Computed values

When a (11-20)-oriented CoFe2 surface in P-6m2 (thickness t = 6.1 Å) is calculated with GGA-PBEsol (remark: doubtful), the surface formation energy is 3.12 J/m2. We ran r²SCAN on FeIr2Rh in I-4m2 and found that its E_form is -0.11 eV atom⁻¹.